According to r²SCAN+rVV10, the band of the Si-O stretch of OH bonded to Si (mixed with the motion of the slab's own bonds; 2 modes per cell) at the reacting site after the step O-H* + Si(nPr)Cl3 → O-SiCl3* + C3H8 on OH-terminated α-cristobalite SiO2(101) with 4.9 single Si-OH groups per nm² (cell area 1.6 nm²) (remark: not checked against measurements; the product may have lower forms) has a surface-normal component of the infrared intensity per cell of 43 km/mol.

According to PBEsol, the band of the antisymmetric deformation of CH3 bonded to O (6 modes per cell) at the reacting site after the step Si-H* + Hf(OMe)4 → Si-Hf(OMe)3* + MeOH on H-terminated Si(100)-(2×1) (one H per dimer atom) (cell area 1.2 nm²) (remark: not checked against measurements; the product may have lower forms) has a surface-normal component of the infrared intensity per cell of 14 km/mol.